Relaxed structures from a DFT study of interstitial O near the interface of SiO2 on Si0.5Ge0.5(001) strained to Si

They can include metastable forms and reference structures, such as a clean host or a free molecule. Learned potentials proposed many of the starting structures, and made any amorphous part.

A periodic cell (Ge88H12O139Si178, charge -2), relaxed in HSE06:
417
Lattice="10.8886 10.8886 0 -10.8886 10.8886 0 0.5626 0.159 30.5215" pbc="T T T"
O -8.026 8.159 0.147
O 2.866 8.155 0.144
O -2.516 2.665 0.269
O -2.515 13.557 0.268
Si 1.701 7.074 0.597
Si -6.95 9.313 0.64
Si 3.941 9.31 0.637
Si -6.484 15.039 0.631
Si 4.408 15.041 0.634
Si 1.7 17.966 0.602
Si -9.564 12.106 0.712
Si 1.328 12.103 0.707
Si -3.379 7.339 0.781
Si -1.74 9.102 0.752
Si -3.6 12.422 0.773
Si 7.287 12.419 0.774
Si -3.378 18.226 0.784
Si -1.74 19.989 0.757
Si -1.448 3.776 0.859
Si -1.443 14.667 0.856
Si 2.818 5.399 1.881
Si 2.82 16.29 1.881
Si -2.577 5.487 2.021
Ge -5.265 8.219 1.95
Ge 0.138 8.219 1.968
Ge 5.626 8.219 1.952
Si -8.078 10.863 2.02
Si 2.814 10.861 2.016
Ge -5.176 13.671 2.048
Ge 5.712 13.669 2.049
Si -2.572 16.376 2.022
Ge 0.138 19.108 1.976
Si -2.596 10.818 2.125
Si 8.292 10.816 2.129
Ge 0.117 2.624 2.173
Ge 0.121 13.513 2.168
Ge -6.678 6.767 3.326
Ge 4.211 6.767 3.324
Si 1.545 4.075 3.39
Ge -1.171 6.787 3.44
Si -9.398 9.54 3.44
Si 1.492 9.537 3.431
Ge -6.676 12.273 3.371
Ge 4.215 12.269 3.371
Si 1.547 14.964 3.389
Ge -1.173 17.676 3.449
Si -3.877 4.144 3.476
Si -4.005 9.55 3.479
Si 6.886 9.547 3.486
Si -3.876 15.035 3.475
Ge -1.257 12.16 3.563
Ge 9.63 12.155 3.57
Si -8.014 8.171 4.763
Si -2.585 8.19 4.795
Si 2.876 8.173 4.758
Si -8.005 13.651 4.803
Si 2.887 13.65 4.8
Ge -5.324 16.322 4.839
Ge 5.562 16.318 4.838
Si -2.583 19.08 4.809
Si -2.573 2.759 4.865
Ge 0.183 5.387 4.851
Ge 0.156 10.807 4.923
Ge -5.349 10.894 4.871
Ge 5.542 10.895 4.875
Si -2.569 13.652 4.862
Ge 0.188 16.275 4.853
Ge 0.151 21.692 4.936
Ge -3.904 6.813 6.226
Ge 1.572 6.805 6.223
Si -6.728 9.513 6.221
Si 4.16 9.512 6.22
Ge -9.338 12.263 6.239
Ge 1.558 12.257 6.232
Si -6.696 14.979 6.237
Si 4.197 14.971 6.239
Ge -3.91 17.707 6.238
Ge 1.573 17.693 6.232
Si -1.221 4.066 6.254
Si -1.28 9.495 6.257
Ge -3.925 12.278 6.255
Ge 6.967 12.273 6.264
Si -1.219 14.955 6.257
Si -1.278 20.378 6.282
Si -2.58 5.397 7.628
Ge -5.307 8.206 7.628
Ge 0.138 8.176 7.621
Ge 5.578 8.217 7.64
Si -8.039 10.848 7.64
Si -2.591 10.863 7.648
Si 2.86 10.854 7.642
Si -2.571 16.296 7.631
Ge 0.144 19.055 7.647
Ge 0.149 2.736 7.671
Si 2.878 5.422 7.658
Si 8.297 10.862 7.668
Ge 0.163 13.622 7.662
Ge -5.309 13.666 7.655
Ge 5.581 13.66 7.663
Si 2.882 16.303 7.656
Si 1.543 4.08 9.05
Ge -1.243 6.786 9.02
Si -3.937 9.545 9.046
Si 1.504 9.525 9.025
Ge 4.204 12.236 9.04
Ge -6.71 12.258 9.021
Si 1.512 20.413 9.049
Ge 4.205 6.819 9.071
Si 6.94 9.552 9.067
Ge -1.254 12.24 9.07
Ge 9.627 12.252 9.09
Si -3.903 14.986 9.054
Si 1.556 14.954 9.052
Si 7.001 14.962 9.064
Ge -1.241 17.663 9.053
Ge 4.221 17.694 9.065
Ge 0.146 5.411 10.433
Si -2.597 8.17 10.401
Si 2.836 8.224 10.446
Si 8.298 8.188 10.413
Ge -5.326 10.899 10.44
Ge 0.166 16.269 10.448
Si 2.862 19.089 10.445
Si 2.873 2.747 10.455
Ge 0.145 10.841 10.471
Ge 5.615 10.939 10.497
Si -2.588 13.646 10.472
Si 2.9 13.63 10.455
Si 8.262 13.609 10.517
Ge -5.27 16.319 10.476
Ge 5.62 16.291 10.472
Ge 0.133 21.726 10.481
Si -1.248 4.105 11.832
Ge 1.545 6.782 11.85
Si -1.288 9.483 11.812
Si -6.729 9.59 11.834
Si 4.15 9.605 11.816
Ge 1.589 17.634 11.84
Si -1.263 20.351 11.835
Si 4.222 4.079 11.854
Ge -3.886 6.811 11.877
Ge -9.339 12.246 11.863
Ge 1.565 12.242 11.855
Ge -3.974 12.296 11.881
Si 4.271 14.917 11.879
Si -1.233 14.968 11.867
Ge -3.882 17.719 11.887
Ge 7.117 12.111 12.028
Ge 0.183 2.818 13.205
Ge 0.07 8.119 13.217
Ge 5.504 8.241 13.166
Ge -5.327 8.253 13.183
Si -2.658 10.806 13.173
Ge 0.174 13.624 13.245
Si 2.953 16.268 13.247
Ge 0.126 18.96 13.19
Si -2.551 5.413 13.295
Si 2.924 5.418 13.257
Si -8.026 10.882 13.319
Si 2.874 10.898 13.33
Ge 5.633 13.612 13.35
Si -2.546 16.3 13.288
Ge -5.337 13.69 13.373
Si 8.482 10.576 13.561
Ge -1.278 12.147 14.501
Ge 9.643 12.354 14.533
Si 1.436 20.371 14.548
Si 1.604 4.082 14.626
Ge 4.26 6.839 14.634
Si 1.471 9.449 14.554
Si -3.984 9.539 14.649
Si 1.593 14.963 14.635
Ge 4.236 17.766 14.623
Si 6.721 9.53 14.69
Si 6.989 15.05 14.745
Si -3.891 15.054 14.735
Ge -1.244 17.658 14.742
Ge -1.245 6.771 14.765
O 9.408 9.672 14.842
Ge -6.73 12.284 14.811
Ge 4.168 12.312 14.833
Si 10.783 10.694 15.787
Si 8.442 8.497 15.9
Si 0.055 10.726 15.853
Si -2.527 13.557 15.945
Si 2.803 8.169 15.978
Si 8.338 13.618 16.015
Si 2.771 19.092 15.953
Ge 0.244 5.354 16.081
Ge -5.098 5.742 16.101
Ge 5.845 5.755 16.137
Si -2.639 8.236 16.064
Ge 0.234 16.267 16.056
Si 3.005 2.986 16.208
Ge -5.273 10.885 16.163
Ge 5.537 10.891 16.233
Si 3.004 13.907 16.215
O -9.818 11.676 16.549
O 1.083 11.762 16.592
Si -0.814 14.5 17.218
Si -0.793 3.585 17.27
Si 4.241 4.604 17.326
Si -1.459 9.754 17.338
Si 1.828 6.563 17.371
Si -6.913 9.606 17.356
Si 3.961 9.56 17.432
Si -3.573 12.06 17.399
Si 7.277 12.068 17.426
Si 4.193 15.542 17.351
Si 1.784 17.502 17.366
Si 9.425 9.813 17.502
Si 0.8 1.913 17.655
O 2.276 2.613 17.673
Ge 7.085 7.248 17.709
Si 0.796 12.9 17.708
O 2.284 13.557 17.706
Ge -3.955 7.189 17.765
O 3.066 5.622 17.889
O -2.47 10.938 17.888
O 3.028 16.57 17.902
O 8.364 10.989 18.003
H -7.8 10.572 18.057
H 3.011 10.441 18.168
H -1.116 4.015 18.646
O -5.871 14.841 18.605
H -1.246 14.908 18.567
O 4.98 14.939 18.646
O 1.103 7.19 18.692
O -0.892 8.953 18.657
O -4.072 12.898 18.708
O 6.721 12.936 18.698
O 1.038 18.146 18.663
Si 5.395 8.47 18.885
Si -5.551 8.56 18.885
O -0.975 19.894 18.855
O 0.345 1.19 19.04
O 0.329 12.128 19.054
O -3.353 4.483 19.408
Si -0.251 7.668 19.413
Si -4.562 14.296 19.365
Si 6.283 14.331 19.368
O -3.339 15.356 19.435
O -1.298 6.423 19.465
O -1.299 17.299 19.541
Si -0.285 18.566 19.483
Si -2.877 6.029 19.639
Si -2.907 16.932 19.646
O -4.947 9.846 19.738
O 5.952 9.795 19.734
O -6.118 7.537 20.05
O 4.773 7.495 20.073
Si 0.056 1.222 20.615
Si 0.038 12.14 20.631
O 0.161 8.153 20.903
O -5.05 13.989 20.864
O 5.822 14.037 20.876
O 9.359 12.049 20.998
O -1.549 12.076 21.004
O 0.215 19.003 20.969
O 0.675 2.595 21.173
O -3.131 6.314 21.237
Si -5.241 10.408 21.227
Si 5.664 10.382 21.208
O 0.704 10.789 21.245
O 0.666 13.5 21.2
O -10.158 10.774 21.255
O -6.238 11.671 21.291
O 4.695 11.673 21.265
O -3.162 17.199 21.259
O 3.255 13.817 21.549
O -7.63 13.851 21.53
Si -6.301 7.676 21.652
Si 4.579 7.669 21.664
Si -6.168 13.228 21.727
Si 4.731 13.22 21.728
O -3.842 10.897 21.847
O 7.067 10.857 21.837
O 1.596 4.963 21.91
Si 0.05 9.443 21.862
O 1.621 15.852 21.913
Si 0.082 20.32 21.889
O 3.051 7.269 22.022
O 3.068 18.157 22.015
Si 1.78 3.342 22.064
O -5.938 9.203 22.067
O 4.935 9.204 22.064
O -1.529 9.714 22.124
O 9.391 9.699 22.147
Si -2.287 11.142 22.11
Si 8.618 11.117 22.104
Si 1.788 14.232 22.084
O -5.336 6.69 22.486
O 5.528 6.696 22.532
Si -3.846 6.109 22.675
Si -3.866 17.001 22.692
Si 2.334 6.072 22.826
Si 2.349 16.965 22.828
O -3.891 4.556 23.151
O -3.906 15.445 23.166
O 0.784 9.158 23.263
O -5.665 13.403 23.259
O 5.241 13.397 23.259
O 0.812 20.064 23.303
O 8.745 11.831 23.544
O 1.512 2.83 23.571
O 3.467 5.241 23.628
O -2.142 11.835 23.555
O 1.513 13.732 23.593
O 3.488 16.141 23.629
O 1.336 6.69 23.931
O -3.136 6.951 23.867
O 1.354 17.582 23.933
O -3.152 17.84 23.886
Si -4.685 14.376 24.101
Si 6.22 14.376 24.095
H 1.957 3.253 24.309
H 1.965 14.151 24.329
Si 0.679 8.07 24.444
Si 0.685 18.953 24.459
O -0.848 7.767 24.79
O -0.845 18.642 24.778
O -3.678 13.439 24.948
O 7.229 13.444 24.942
Si -2.783 12.095 25.002
Si 8.111 12.09 24.991
Si 3.923 5.109 25.156
Si -2.282 7.218 25.211
O -5.566 15.21 25.174
O 5.341 15.216 25.166
Si 3.938 15.999 25.158
Si -2.281 18.108 25.214
O -3.676 10.802 25.444
O 7.21 10.805 25.439
O 2.738 4.224 25.828
O 4.074 6.561 25.831
O 1.399 8.638 25.755
O 2.753 15.11 25.825
O 4.084 17.449 25.839
O 1.387 19.491 25.793
O -2.131 5.817 26.025
O -1.549 12.343 26.016
O 9.345 12.331 26.009
O -2.129 16.71 26.034
O -2.929 8.358 26.174
O 7.973 8.367 26.179
O -5.437 8.83 26.221
O 5.458 8.825 26.217
Si -3.992 9.553 26.43
Si 6.9 9.554 26.427
H -8.048 10.591 26.374
H 2.849 10.611 26.382
O 0.792 2.662 26.677
O 0.791 13.562 26.676
Si -6.319 7.656 26.925
Si 4.566 7.655 26.915
Si -8.727 9.423 26.944
Si 2.164 9.435 26.93
Si -0.708 2.222 27.14
Si 2.06 3.551 27.126
Si -0.707 13.12 27.144
Si 2.062 14.449 27.125
O -1.493 3.606 27.483
Si -1.877 5.186 27.493
O 3.268 8.393 27.542
O -1.492 14.502 27.493
Si -1.88 16.082 27.502
O -7.616 8.389 27.558
O -7.716 13.507 27.825
O 3.169 13.514 27.83
O -3.965 10.169 27.934
O 6.922 10.174 27.93
O -5.543 15.043 27.927
O 5.344 15.046 27.927
O -5.446 6.837 28.026
O 5.433 6.834 28.02
O 1.1 9.935 28.045
O 1.649 4.738 28.127
O 1.649 15.642 28.117
O 1.107 20.826 28.061
O -0.656 6.024 28.182
O -0.661 16.921 28.193
O -3.242 5.364 28.334
O -5.472 12.35 28.279
O 5.413 12.353 28.282
O -3.246 16.257 28.34
O -0.521 12.056 28.359
O 10.362 12.051 28.359
Si -6.279 13.724 28.527
Si 4.607 13.728 28.529
Si -4.831 16.344 28.602
Si 6.064 16.343 28.603
Si -4.707 11.12 29.014
Si 6.18 11.121 29.013
Si 0.608 5.523 29.072
Si 0.147 10.75 29.067
Si 11.033 10.75 29.074
Si 0.609 16.417 29.072
O -0.96 9.739 29.692
O 9.928 9.736 29.697
O 1.439 6.708 29.788
O -5.772 10.22 29.836
O 5.116 10.217 29.833
O 1.438 17.6 29.793
H -3.107 7.256 29.873
H -3.105 18.144 29.876
O -3.615 11.796 29.984
O 7.271 11.794 29.985
O 0.011 4.487 30.139
O -6.462 14.051 30.101
O 4.425 14.056 30.102
O 0.019 15.373 30.136
H 2.491 2.256 30.238
O 5.783 5.387 30.202
H 2.493 13.145 30.235
O 5.792 16.273 30.204
O -9.925 11.219 30.378
O 0.973 11.212 30.369
